Computed values

crystal  symmetry  theory  molecular H2S adsorption energy (DFT, r2SCAN) [eV]
Pd5AlTe (001)  P4/mmm, #123  r2SCAN  -0.38
NbPd3Te (001)  Amm2, #38  r2SCAN  -0.11
Ru4Pt3 (001)  I4/mmm, #139  r2SCAN  -0.61
Pd2SbAs2P (100)  P2/c, #13  r2SCAN  -0.27